First-principles data

| Crystal | Case | Functional | Remark | Result |
|---|---|---|---|---|
| F adatom on clean amorphous HfO2 | 0.84/nm² coverage | RPBE-D3//r2SCAN+rVV10 | not checked against measurements; one small patch, and a learned potential made the glass | adsorption energy (negative if bound) -3.04 eV; adsorption energy (against half a free F2 molecule) -2.06 eV |
| PMe3 adsorbed on hydroxylated α-Al2O3(0001), with 15.3 bridging OH per nm² | associative (non-dissociative) adsorption at 0.73 nm⁻² | ωB97M-V//r2SCAN+rVV10 | not checked against measurements | adsorption energy (negative if bound) -0.61 eV |
| WCl5 adsorbed on bare Ru(0001) | coverage 0.99 per nm², intact | rev-vdW-DF2 | the same calculation in r2SCAN+rVV10 missed its lab check; at best metastable, as a reacted form is lower in r2SCAN+rVV10 | adsorption energy (negative if bound) -4.82 eV |
| CH3CH2CH2CH3/Mo(110) adsorption system | - | optB88-vdW//rev-vdW-DF2 | the same calculation in rev-vdW-DF2 missed its lab check | adsorption energy (negative if bound) -0.56 eV; formation energy (against CH4(g) and H2(g)) 1.40 eV |
| TaCl5 on the (0001) face of hydroxylated hexagonal La2O3 with 10.0 OH/nm² | associative (non-dissociative) adsorption at 0.83 nm⁻² | ωB97M-V//r2SCAN+rVV10 | not checked against measurements; one of several forms of this termination; the surface is metastable, as it has a lower form; a bond of the surface opens | adsorption energy (negative if bound) -4.36 eV |
| Ru(EtCp)2 adsorbed on Al-terminated RuAl(100) precovered with 4.3 C2H5 per nm² | cell cross-section 1.61 nm^2 | optB88-vdW//rev-vdW-DF2 | the same calculation in rev-vdW-DF2 missed its lab check on clean surfaces | adsorption energy (negative if bound) -0.88 eV; change in adsorption energy from the clean surface (positive if weaker) 0.00 eV |
| EtOH adsorbed on Si0.5Ge0.5(100)-(2×1), with one H on each dimer atom | associative (non-dissociative) adsorption at 0.82 nm⁻² | rev-vdW-DF2//r2SCAN+rVV10 | not checked against measurements; one random arrangement of the alloy | adsorption energy (negative if bound) -0.31 eV |
| NO on β-Si3N4(0001) (6.0 F/nm², 6.0 NH/nm²) | associative (non-dissociative) adsorption at 0.67 nm⁻² | HSE06-D3//r2SCAN+rVV10 | not checked against measurements | adsorption energy (negative if bound) -0.18 eV |
| TiCl4 on Ge(111) terminated by one Cl atom per surface Ge atom | associative (non-dissociative) adsorption at 0.80 nm⁻² | ωB97M-V//r2SCAN+rVV10 | not checked against measurements | adsorption energy (negative if bound) -0.35 eV |
| adsorbed C2H4 on TMS-capped α-cristobalite SiO2(101), 2.4 O-TMS/nm² and 2.4 OH/nm² | associative (non-dissociative) adsorption at 0.61 nm⁻² | r2SCAN+rVV10 | not checked against measurements; one of several forms of this termination | adsorption energy (negative if bound) -0.33 eV |
| HfI4 on the fully Si–OH terminated 4H-SiC(0001) surface | associative (non-dissociative) adsorption at 1.02 nm⁻² | r2SCAN+rVV10 | not checked against measurements; an idealized termination | adsorption energy (negative if bound) -0.77 eV |
| HF adsorbed at the fluorinated (-111) face of monoclinic ZrO2, 18.0 F per square nanometre | associative (non-dissociative) adsorption at 0.75 nm⁻² | RPA@PBEsol//r2SCAN+rVV10 | not checked against measurements; the surface is metastable, as it has a lower form | adsorption energy (negative if bound) -0.57 eV |
| SiH2F2 on the Si/Ti-terminated C54 TiSi2(131) surface (a < b < c setting) | - | RPBE//rev-vdW-DF2 | the same calculation in rev-vdW-DF2 missed its lab check; some starts fell apart, so it may be short-lived | adsorption energy (negative if bound) -0.56 eV; formation energy (against HF(g), SiH4(g) and H2(g)) -2.78 eV |
| SiBr3I adsorbed on Si-terminated ZrSi2(021) (axes c < a < b) | - | r2SCAN+rVV10//rev-vdW-DF2 | the same calculation in rev-vdW-DF2 missed its lab check | adsorption energy (negative if bound) -0.67 eV; formation energy (against HBr(g), SiH4(g), HI(g) and H2(g)) -3.70 eV |
| acetylacetone (enol) adsorbed on fluorinated rutile TiO2(110), with 5.2 terminal F and 5.2 bridging F per nm² | associative (non-dissociative) adsorption at 0.87 nm⁻² | RPBE-D3//r2SCAN+rVV10 | not checked against measurements; the gap nearly closes, so it's sensitive to the cell and method; depends on the slab's thickness; the surface is metastable, as it has a lower form | adsorption energy (negative if bound) -0.54 eV |
| CH3NH2 on the Si-terminated IrSi(011) surface (axes b < a < c) | - | r2SCAN+rVV10//rev-vdW-DF2 | the same calculation in rev-vdW-DF2 missed its lab check | adsorption energy (negative if bound) -1.82 eV; formation energy (against CH4(g), NH3(g) and H2(g)) -0.67 eV |
| C2H2 adsorbed on W(110) | - | r2SCAN+rVV10//rev-vdW-DF2 | the same calculation in rev-vdW-DF2 missed its lab check | adsorption energy (negative if bound) -5.02 eV; formation energy (against CH4(g) and H2(g)) -0.11 eV |
| CH3CN adsorbed on the Co/Si-terminated CoSi(100) surface | - | RPBE//rev-vdW-DF2 | the same calculation in rev-vdW-DF2 missed its lab check | adsorption energy (negative if bound) -0.58 eV; formation energy (against CH4(g), NH3(g) and H2(g)) 2.91 eV |
| AlClI2* on Al-terminated Al3Ta(110) | - | RPBE//rev-vdW-DF2 | the same calculation in rev-vdW-DF2 missed its lab check | adsorption energy (negative if bound) -1.55 eV; formation energy (against Al(s), HCl(g), HI(g) and H2(g)) -4.29 eV |
| NiCl2 adsorbed on Ni-terminated δ-Ni2Si(100) (axes b < a < c) | - | r2SCAN+rVV10//rev-vdW-DF2 | the same calculation in rev-vdW-DF2 missed its lab check | adsorption energy (negative if bound) -3.69 eV; formation energy (against Ni(s), HCl(g) and H2(g)) -2.62 eV |
| HF adsorbed on Si(111), with one OH on each top Si atom | coverage 0.87 per nm², intact | RPA@PBEsol//r2SCAN+rVV10 | not checked against measurements; an idealized termination | adsorption energy (negative if bound) -0.58 eV |
| AlH2(dmap) adsorbed on Cu(111) | dmap: 1-dimethylamino-2-propoxide | optB88-vdW//rev-vdW-DF2 | the same calculation in rev-vdW-DF2 missed its lab check; some starts fell apart, so it may be short-lived | adsorption energy (negative if bound) -1.62 eV; formation energy (against Al(s), CH4(g), H2O(g), NH3(g) and H2(g)) 1.84 eV |
| NbCp(CO)4 adsorbed on Si-terminated NbSi2(10-12) precovered with 15.6 Nb per nm² | 2.05 nm² cell | rev-vdW-DF2 | this method missed its lab check on clean surfaces; the surface itself rearranges; it may split as it lands | adsorption energy (negative if bound) -9.05 eV |
| adsorbed SiCl(CH3)3 on the bare (110) facet of GaAs | associative (non-dissociative) adsorption at 0.74 nm⁻² | HSE06-D3//r2SCAN+rVV10 | the same calculation in r2SCAN+rVV10 missed its lab check | adsorption energy (negative if bound) -0.78 eV |
| SiCl4 adsorbed on bare tetragonal SrTiO3(001), SrO-ended | coverage 0.83 per nm², intact | RPBE-D3//r2SCAN+rVV10 | not checked against measurements; the real surface's reconstruction is left out; a bond of the surface opens | adsorption energy (negative if bound) -3.10 eV |
| HCOOH adsorbed on a free monolayer of WSe2 | coverage 0.66 per nm², intact | RPBE-D3//r2SCAN+rVV10 | not checked against measurements | adsorption energy (negative if bound) -0.24 eV |
| tBuCOOH adsorbed on bare Co(0001) | associative (non-dissociative) adsorption at 1.19 nm⁻² | vdW-DF2 | the same calculation in r2SCAN+rVV10 missed its lab check | adsorption energy (negative if bound) -0.59 eV |
| CF3COOH on O-terminated TiN(111), with a full O layer occupying the next N layer's sites | associative (non-dissociative) adsorption at 1.08 nm⁻² | rev-vdW-DF2 | not checked against measurements; an idealized termination; at best metastable, as a reacted form is lower in r2SCAN+rVV10 | adsorption energy (negative if bound) -0.34 eV |
| H2O on tetragonal MoSi2(112) with Si termination | - | rev-vdW-DF2 | this method missed its lab check | adsorption energy (negative if bound) -0.44 eV |
| CH3CH2CH2CH3 adsorbed on the Al/Ir-terminated IrAl(110) surface | - | r2SCAN+rVV10//rev-vdW-DF2 | the same calculation in rev-vdW-DF2 missed its lab check | adsorption energy (negative if bound) -0.51 eV; formation energy (against CH4(g) and H2(g)) 1.71 eV |
| H2O on the mono-H-terminated diamond(100)-(2×1) surface, one H per dimer atom | associative (non-dissociative) adsorption at 0.99 nm⁻² | RPA+rSE@PBEsol//r2SCAN+rVV10 | not checked against measurements | adsorption energy (negative if bound) -0.13 eV |
| adsorbed TaCl5 on clean Cu2O(111) | associative (non-dissociative) adsorption at 0.81 nm⁻² | HSE06-D3//r2SCAN+rVV10 | not checked against measurements; distant slab atoms move, so it may depend on the cell's size; the surface is metastable, as it has a lower form | adsorption energy (negative if bound) -3.93 eV |